First-principles data

With DFT-r2SCAN, we obtain for Th4P3S [R-3m, #166] a Th 6d electron count per atom (filled states) of 2.7, a mean energy of the filled thorium 6d states measured from the Fermi level of -3.29 eV, a Th 5f electron count per atom (filled states) of 0.6, a mean energy of the filled thorium 5f states measured from the Fermi level of -1.98 eV, a P 3p electron count per atom (filled states) of 3.6 and a mean energy of the filled phosphorus 3p states measured from the Fermi level of -3.25 eV.
Calculations on KTl3U2S6 [C2/m, #12] with r2SCAN+rVV10 yield a K 3p electron count per atom (filled states) of 6.0, a normalized first moment of the occupied K 3p projected density of states about the VBM of -13.76 eV, a Tl 6s electron count per atom (filled states) of 1.9, a normalized first moment of the occupied Tl 6s projected density of states about the VBM of -5.07 eV, a Tl 6p electron count per atom (filled states) of 0.9 and a U 6d electron count per atom (filled states) of 2.3.